DFT results

When trigonal CHg<sub>2</sub>Ti<sub>2</sub> [P-3m1] is calculated with r2SCAN meta-GGA, the formation energy is -0.56 eV/atom.
When tetragonal BaCu<sub>2</sub>P<sub>2</sub> [I4/mmm] is calculated with DFT (PBEsol), the formation energy is -0.59 eV/atom.
When rhombohedral ordered Mg<sub>0.5</sub>Zn<sub>0.5</sub>SnO<sub>3</sub> [R3] is calculated with HSE06 hybrid DFT, the formation energy is -1.86 eV/atom.
We ran r2SCAN meta-GGA on trigonal BeLi<sub>2</sub>Pt<sub>3</sub> [P-3m1] and found that its formation energy is -0.58 eV/atom.
We ran r2SCAN meta-GGA on LiLuZnF6 [P312] and found that its formation energy is -3.50 eV/atom.
When tetragonal LaMg<sub>2</sub>Sn<sub>2</sub> [I4/mmm] is calculated with r2SCAN meta-GGA, the formation energy is -0.54 eV/atom.
We ran r2SCAN meta-GGA on Hf4N5 [I4/m] and found that its formation energy is -1.85 eV/atom.
We ran r2SCAN+rVV10 on rhombohedral magnesium carbodiimide (MgCN<sub>2</sub>) [R-3m] and found that its formation energy is -0.79 eV/atom. As measured, it has a formation enthalpy of -61 kcal/mol (298 K).
When tetragonal barium carbodiimide is calculated with r2SCAN+rVV10, the formation energy is -0.99 eV/atom. When BaCN2 (phase not stated) is measured, the formation enthalpy is -63.6 kcal/mol (298 K).
We ran r2SCAN meta-GGA on tetragonal Be<sub>2</sub>CuRu [P4/mmm] and found that its formation energy is -0.30 eV/atom.
When orthorhombic BeNiSi [Pnma] is calculated with r2SCAN meta-GGA, the formation energy is -0.29 eV/atom.
We ran r2SCAN+rVV10 on orthorhombic Ag<sub>2</sub>CdO<sub>4</sub>Si [Pna2<sub>1</sub>] and found that its formation energy is -1.51 eV/atom.
We ran r2SCAN meta-GGA on RbMg2As2H [P3m1] and found that its formation energy is -0.60 eV/atom.
We ran r2SCAN+rVV10 on Be2AlAsSe2 [Pmn21] and found that its formation energy is -0.78 eV/atom.
When monoclinic HgP<sub>2</sub>PbSe<sub>6</sub> [P2<sub>1</sub>] is calculated with r2SCANh, the formation energy is -0.31 eV/atom.
When tetragonal Br<sub>6</sub>PbRb<sub>2</sub> [I4/m] is calculated with r2SCAN meta-GGA, the formation energy is -1.26 eV/atom.
When orthorhombic NaO<sub>3</sub>RbSi [Aea2] is calculated with r2SCAN meta-GGA, the formation energy is -2.48 eV/atom.
When LiAlF4 [Imm2] is calculated with r2SCAN meta-GGA, the formation energy is -3.55 eV/atom.
We ran r2SCAN meta-GGA on Mg5Pd8Pt11 [P4/mmm] and found that its formation energy is -0.48 eV/atom.
When MgCd2TeO6 [P21/c] is calculated with r2SCAN+rVV10, the formation energy is -1.73 eV/atom.
We ran r2SCAN+D4 on tetragonal Cd<sub>2</sub>F<sub>2</sub>O [P-4m2] and found that its formation energy is -1.88 eV/atom.
We ran r2SCAN meta-GGA on UCo3B2 [P6/mmm] and found that its formation energy is -0.35 eV/atom.
When Sc3PtBe3Si2 [P-62m] is calculated with r2SCAN meta-GGA, the formation energy is -0.74 eV/atom.
When SrHF [P-62m] is calculated with optB86b-vdW, the formation energy is -2.35 eV/atom.
We ran r2SCAN meta-GGA on CdZrO3 [R3c] and found that its formation energy is -2.71 eV/atom.
When triclinic B<sub>16</sub>Li<sub>5</sub>NdO<sub>28</sub> [P1] is calculated with r2SCAN meta-GGA, the formation energy is -2.63 eV/atom.
When tetragonal KLaO<sub>2</sub> [P4/nmm] is calculated with r2SCAN+rVV10, the formation energy is -2.75 eV/atom.
We ran r2SCAN+rVV10 on (HF)(NF3) [P21] and found that its formation energy is -0.93 eV/atom.
When cubic AgH<sub>3</sub>La [Pm-3m] is calculated with BEEF-vdW, the formation energy is -0.07 eV/atom.
When orthorhombic AuLa<sub>4</sub>Pt<sub>2</sub> [Fdd2] is calculated with r2SCAN meta-GGA, the formation energy is -0.99 eV/atom.
We ran HSE06 hybrid DFT on elpasolite cesium sodium yttrium fluoride and found that its formation energy is -3.46 eV/atom.
We ran r2SCAN+rVV10 on monoclinic BrCl<sub>4</sub>Y [P2<sub>1</sub>] (no spin) and found that its formation energy is -1.83 eV/atom.